[HSE06] wurtzite AlN (P63mc), Ge on Al's site next to S on N's site, charge +1, spin 1/2, about Cs symmetry, nucleus: Al with 4 N at 1.88 to 1.90 Å, 4.92 Å from the atom with the most spin, mean of 2 alike (remark: this charge is never the stable one; the isotropic part lacks core polarization): aluminum-27 A-tensor principal value closest to zero = 15.3 MHz, intermediate-magnitude principal component of A(²⁷Al) = 15.4 MHz, ²⁷Al principal hyperfine constant A_ii (largest in magnitude) = 18.4 MHz
[HSE06] alpha-aluminum oxide (R-3c, no. 167), complex of a Mg atom occupying an Al lattice site and a Zr atom occupying an Al lattice site (MgAl–ZrAl), charge +1, spin 1/2, about C1 symmetry, nucleus: Al with 6 O at 1.85 to 1.96 Å, 1.94 Å from the atom with the most spin (remark: the isotropic part lacks core polarization): aluminum-27 A-tensor principal value closest to zero = -11.7 MHz, intermediate-magnitude principal component of A(²⁷Al) = -14.1 MHz, ²⁷Al principal hyperfine constant A_ii (largest in magnitude) = -14.2 MHz